Computed values

harmonic transition-state theory on optB88-vdW//rev-vdW-DF2 gives the reaction N$_2$H$_4$* → 2 NH$_2$* on Ru(10$\bar{1}$5) precovered with 1.8 (EtCp) per nm² (1.69 nm² cell) (remark: the same calculation in rev-vdW-DF2 missed its lab check on clean surfaces' barriers; any barrier to entering the layer is left out) a log10 of the reaction probability per collision from the gas (300 °C, if the layer doesn't block it) of 0.0.

harmonic transition-state theory on rev-vdW-DF2 predicts that the reaction Cu(P(CH3)3)(acac)* → Cu(P(CH3)3)* + acac* on Al-terminated θ-CuAl2(001) precovered with 8.2 O per nm² (1.83 nm² cell, acac: acetylacetonate) (remark: this method missed its lab check on clean surfaces' barriers; the layer has a lower arrangement that the search missed; the saddle has no imaginary mode on a rigid slab; the surface itself rearranges; counts from the reactant's rearranged layer; the search may have missed a lower arrangement of the layer; any barrier to entering the layer is left out; the saddle is mainly another motion than the bond's breaking) has a log10 of the reaction probability per collision from the gas (300 °C, if the layer doesn't block it) of 0.0.

harmonic transition-state theory on r2SCAN+rVV10//rev-vdW-DF2 gives the reaction Ir(MeCp)(cod)* → Ir(MeCp)* + cod* on Ir(211) precovered with 1.1 (MeCp) per nm² (1.82 nm² cell, cod: 1,5-cyclooctadiene) (remark: the same calculation in rev-vdW-DF2 missed its lab check on clean surfaces' barriers; DFT didn't follow the whole path; may be too fast, as any rise to the separated fragments isn't counted) a log10 of the reaction probability per collision from the gas (300 °C, if the layer doesn't block it) of 0.0.

harmonic transition-state theory on r2SCAN+rVV10//rev-vdW-DF2 gives the reaction Mo((CH3)3CN)2(N(CH3)2)2* → Mo((CH3)3CN)2(N(CH3)2)* + N(CH3)2* on Mo(321) precovered with 3.0 N(CH3)2 per nm² (1.67 nm² cell) (remark: the same calculation in rev-vdW-DF2 missed its lab check on clean surfaces' barriers; any barrier to entering the layer is left out; may be too fast, as any rise to the separated fragments isn't counted) a log10 of the reaction probability per collision from the gas (300 °C, if the layer doesn't block it) of -11.9.